First-principles data

Formula	Space group	System	Functional	Remark	Surface energy γ [J m-2]
(100)-oriented tetragonal LaYBi surface	I4/mmm	8.9 Å thick	vdW-DF-cx	doubtful: it includes the strain energy of another functional's geometry	1.2
ScPt5Zn4	P4/mmm	(101) surface, 11.4 Å film	r²SCAN	-	1.7
CSi7	C2/m	(100) surface, 11.2 Å film	PET-OMat-S (machine-learned potential)	-	-0.4
(100)-oriented tetragonal Zr2PtNi2 surface	P4/mbm	6.9 Å thick	r²SCAN	-	2.2